| Formula | Space group | System | Functional | Remark | Result |
|---|---|---|---|---|---|
| CdAlSbSe | R3m, No. 160 | -3% biaxial strain in the (0001) plane, other dimensions held | GW (G₀W₀@HSE06) | - | calculated band-gap energy 1.64 eV |
| SbAsP6 | R3, No. 146 | - | HSE | - | volume 21.7 A^3/atom |
| TiTaGaC | P-3m1 | - | GAM | - | electronic DOS in a window of about ±0.2 eV centered on the Fermi energy 0.273 states/eV per atom |
| GePtS2Se2 | Imm2, No. 44 | - | GGA-PBEsol | - | conduction-band effective mass 0.34 m0 |
| CaAuSi | P4/nmm, No. 129 | - | r²SCAN | - | mass per unit volume 6.773 g cm⁻³; average nearest-neighbor distance ⟨dNN⟩ 2.792 Å; unit cell dimension a 4.332 Å; c-axis lattice parameter 6.928 Å; mean Au-site bond distance (CN = 4) 2.623 Å |
| K6O2S | P-31m | - | SevenNet-l3i5 (machine-learned potential) | - | softest optical mode frequency at q = 0 (negative if unstable) 67.65 cm⁻¹ |
| ScPt2Al | P6_3/mmc, No. 194 | on the lattice of ScPt2Sn | r²SCAN | - | electronic DOS in a window of about ±0.2 eV centered on the Fermi energy 0.631 states/eV per atom |
| Cd2BeZnS2Se2 | Pm, No. 6 | - | GGA-PBEsol | - | volume 21.9 A^3/atom |
| Mg2Al2Te4Se | P-3m1, No. 164 | - | LDA | - | calculated Eg (direct) 0.820 eV |
| MnPd2Pt | P4/mmm, No. 123 | - | MACE-MPA-0 (machine-learned potential) | - | incompressibility 166 GPa |
| CsOsF6 | R-3m, No. 166 | - | PBEsol+U | doubtful | directionally averaged hole effective mass (harmonic mean) 8.862 m0 |
| ordered Mg0.5Cd0.25Zn0.25Te | Pmm2, No. 25 | - | PET-OMAD-S (machine-learned potential) | - | volume 32.1 A^3/atom |